Computed values

formula  space group  case  method  remark  result
monoclinic HfO2  P2_1/c  F-on-O substitution neighboring a Nb-on-Hf substitution (F_O–Nb_Hf), charge +1, spin 1/2, on the O site with 3 Hf at a mean 2.08 Å, about C1 symmetry, nucleus: Hf with 7 O at 2.04 to 2.25 Å, 3.56 Å from the atom with the most spin  DD-PBE0 on HSE06 geometries  -  atomic spin population (Voronoi partitioning) 0.003 electrons
the gas-phase ligand exchange Ti(N(CH3)2)4 + SiH2Cl2 → TiH(N(CH3)2)3 + SiHCl2N(CH3)2  -  -  ωB97X-D3(BJ)  -  molar reaction entropy Δ_rS at T = 298 K and p = 1 bar 9.2 J/(mol K); reaction zero-point energy change ΔE_ZPE 1.1 kJ/mol
the reactant complex of the gas-phase reaction MoCp2 + B(OH)(OSiH3)2 → MoH(OB(OSiH3)2)Cp2  -  triplet; second reactant: a molecular model of boron's hydroxyl; surface modeled: silica  ωB97X-D3(BJ)  -  entropy change from the isolated reactants at 298 K and 1 bar -158.7 J/(mol K); Hirshfeld group charge Q of the atoms originating from the first reactant 0.08 e; sum of atomic spin populations over the first reactant 1.97
clean W(110) surface  -  band of the symmetric C-H stretch of CH3 bonded to C (one mode per cell) at the reacting site after the step EtSH → SEt* + H* (EtSH dissociates at a bond to H), cell area 1.1 nm²  DFT (PBEsol)  the product may have lower forms  average bond length for the stretching mode 1.104 Å
reaction Ru(C6H6)(chd)* + O* → Ru(C6H6)* + cyclo[CH(O)CH2CH2CHCHCH]* on Ru(10-15) precovered with 5.9 O per nm²  -  1.69 nm² cell, chd: 1,3-cyclohexadiene  harmonic transition-state theory on optB88-vdW//rev-vdW-DF2  the same calculation in rev-vdW-DF2 missed its lab check on clean surfaces' barriers; the layer rearranges into a higher form than its reference, and a lower one may exist; an adsorbate's ring lies on the surface, and has nearly left its metal; the barrier may be far too high, as the path may not begin at the reactant's lowest pose; the search may have missed a lower arrangement of the layer; the barrier may be too low, as DFT didn't follow the whole path; a lower path may have been missed; DFT didn't follow the whole path; may be too fast, as any rise to the separated fragments isn't counted  log10 of the forward rate constant in s⁻¹ at 200 °C, per site at unit coverages -6.9; log10 of the forward rate constant in s⁻¹ at 300 °C, per site at unit coverages -3.5; log10 of the forward rate constant in s⁻¹ at 400 °C, per site at unit coverages -1.1
atomic I adsorbate on Si-terminated NbSi2(10-12) with a preadsorbed Si density of 9.8 per nm²  -  surface cell area 1.53 nm²  optB88-vdW//rev-vdW-DF2  the same calculation in rev-vdW-DF2 missed its lab check on clean surfaces  E_ad (negative = bound) -2.62 eV; E_ads − E_ads(clean surface), positive if weaker 0.15 eV
nitrogen vacancy with an added hydrogen atom near the interface of Al2O3 deposited on Al0.25Ga0.75N(0001)  -  interface 1 (Al2O3 on Ga-polar Al0.25Ga0.75N(0001)), 1.5 Å into the Al0.25Ga0.75N  r2SCAN meta-GGA  one site in one model; the defect moves or rebonds away from this site; not checked against measurements  H binding energy at fixed charge state q = +1 (free-atom reference, positive = bound) 0.57 eV
V_O with added N near the a-SiO2/a-InGaZnO4 interface  -  1.2 angstroms inside the InGaZnO4 (amorphous) from interface 2  HISS  one site in one model; a metastable level in HSE06; includes a wider rearrangement of the stack; its depth differs with its charge; the same calculation in HSE06 missed its lab check  defect level (+2/+1) above E_V of a-InGaZnO4 2.01 eV
baddeleyite (ZrO2)  -  Mg-on-Zr substitution (Mg_Zr), total spin moment of 1 μB in the -1 charge state and 0 μB in the -2 charge state  HISS  one charge is never the lowest (negative U); such values missed their lab check  Franck–Condon shift d_FC in charge state -1, from the geometry of charge state -2 1.51 eV; Huang–Rhys S of the final charge state -1 after a vertical transition at the geometry of charge state -2 35; effective mode energy in charge state -1, one-dimensional -1/-2 configuration coordinate 39 meV; Franck–Condon shift d_FC in charge state -2, from the geometry of charge state -1 1.58 eV; Huang–Rhys S of the final charge state -2 after a vertical transition at the geometry of charge state -1 34; effective mode energy in charge state -2, one-dimensional -1/-2 configuration coordinate 43 meV
Ca-doped m-Hf0.75Zr0.25O2 (P21/c), 3.12 cat% Ca, with 1.56% compensating O vacancies  -  fully relaxed, single Hf23Zr8CaO63 SQS  DFT-LDA  -  mean static dielectric constant at fixed strain 17.7; lowest principal low-frequency permittivity at constant strain, electronic plus ionic 14.6; intermediate principal clamped static permittivity ε^S 18.5; highest principal static relative permittivity at constant strain 20.0
Si(100)-(2×1):H with one H bonded to each Si of every dimer  -  band of the rock of CH3 bonded to C (mixed with the bend of CH bonded to two C and Hf; the higher in wavenumber of 2 such; 2 modes per cell) at the reacting site after the step Si-H* + Hf(MeCp)2Me(OMe) → Si-Hf(MeCp)2(OMe)* + CH4, cell area 1.2 nm²  rev-vdW-DF2  the product may have lower forms  mean harmonic wavenumber weighted by IR intensity 1014 1/cm
gaseous Ru(CO)4(SMe2)  -  name: tetracarbonyl(dimethyl sulfide)ruthenium  G0W0@ωB97X-D3(BJ)//ωB97X-D3(BJ)  not checked against measurements  IE of occupied level 19, numbered from the top with degenerate levels merged 34.2 eV